DFT results

1. amorphous Ga-Zn mixed oxide with a molar Ga-to-Zn ratio of 2:1, O atom (bonded to 2 Ga and 1 Zn; 3.22 Å from the defect) at interstitial H (charge -1; as a hydroxyl; nearest metals Ga at 2.5 Å, Zn at 2.5 Å, Ga at 2.5 Å, Ga at 2.7 Å and Ga at 2.8 Å): DFT (r2SCAN) (remark: not checked against measurements; a learned potential made the glass; metals trap two of the electrons; without the cell's charged background, about 0.2 eV higher per unit of positive charge; with the core hole its sign may differ) ΔE_B(O 1s, initial state) with respect to the pristine-film O average 0.17 eV, initial-state O 1s core-level binding energy shift relative to the same atom in the defect-free structure -0.12 eV
2. amorphous In-Ga mixed oxide with a molar In-to-Ga ratio of 1:5, O atom (bonded to 1 In and 2 Ga; 2.80 Å from the defect) at interstitial H (charge -1; as H on metal; nearest metals Ga at 1.9 Å, In at 1.9 Å, Ga at 3.0 Å, Ga at 3.2 Å and Ga at 3.5 Å): DFT (r2SCAN) (remark: not checked against measurements; a learned potential made the glass; usually not the lowest form at this charge; without the cell's charged background, about 0.2 eV higher per unit of positive charge; with the core hole its sign may differ) ΔE_B(O 1s, initial state) with respect to the pristine-film O average 0.33 eV, initial-state O 1s core-level binding energy shift relative to the same atom in the defect-free structure 0.19 eV
3. amorphous 2:3:1 indium-gallium-zinc oxide, O atom (bonded to 1 In and 2 Ga; 3.67 Å from the defect) at an O vacancy holding one H (charge -1; as H on metal; the missing O was bonded to 1 In and 2 Ga; nearest metals In at 1.8 Å, Ga at 1.8 Å, Ga at 2.4 Å, Zn at 2.8 Å and In at 2.9 Å): DFT (r2SCAN) (remark: not checked against measurements; a learned potential made the glass; metals trap two of the electrons, and in HSE06 such forms are almost never as stable as charge +1; without the cell's charged background, about 0.2 eV higher per unit of positive charge; with the core hole its sign may differ) ΔE_B(O 1s, initial state) with respect to the pristine-film O average -0.03 eV, initial-state O 1s core-level binding energy shift relative to the same atom in the defect-free structure 0.02 eV
4. amorphous In-Ga-Zn oxide (In:Ga:Zn = 3:2:1), O atom (bonded to 1 In, 1 Ga and 2 Zn; 2.70 Å from the defect) at interstitial H (charge -1; as a hydroxyl; nearest metals Zn at 2.4 Å, Zn at 2.6 Å, Ga at 2.7 Å, In at 2.7 Å and In at 3.0 Å): DFT (r2SCAN) (remark: not checked against measurements; a learned potential made the glass; metals trap two of the electrons, and in HSE06 such forms are almost never as stable as charge +1; includes a lasting rearrangement of the glass; without the cell's charged background, about 0.2 eV higher per unit of positive charge; with the core hole its sign may differ) ΔE_B(O 1s, initial state) with respect to the pristine-film O average -0.15 eV, initial-state O 1s core-level binding energy shift relative to the same atom in the defect-free structure -0.38 eV
5. amorphous In-Ga mixed oxide with a molar In-to-Ga ratio of 1:2, O atom (bonded to 2 In and 1 Ga; 2.47 Å from the defect) at an O vacancy holding one H (charge +1; as H on metal; the missing O was bonded to 1 In and 2 Ga; nearest metals Ga at 1.8 Å, Ga at 1.9 Å, In at 2.1 Å, Ga at 3.0 Å and Ga at 3.3 Å): DFT (r2SCAN) (remark: not checked against measurements; a learned potential made the glass; without the cell's charged background, about 0.2 eV higher per unit of positive charge; with the core hole its sign may differ) ΔE_B(O 1s, initial state) with respect to the pristine-film O average -0.06 eV, initial-state O 1s core-level binding energy shift relative to the same atom in the defect-free structure 0.36 eV
6. amorphous In-Zn mixed oxide with a molar In-to-Zn ratio of 1:2, O atom (bonded to 1 In and 3 Zn; 3.48 Å from the defect) at interstitial H (charge +1; as a hydroxyl; nearest metals Zn at 2.5 Å, In at 2.6 Å, Zn at 2.6 Å, Zn at 2.6 Å and In at 3.0 Å): DFT (r2SCAN) (remark: not checked against measurements; a learned potential made the glass; includes a lasting rearrangement of the glass; without the cell's charged background, about 0.2 eV higher per unit of positive charge; with the core hole its sign may differ) ΔE_B(O 1s, initial state) with respect to the pristine-film O average -0.04 eV, initial-state O 1s core-level binding energy shift relative to the same atom in the defect-free structure 0.55 eV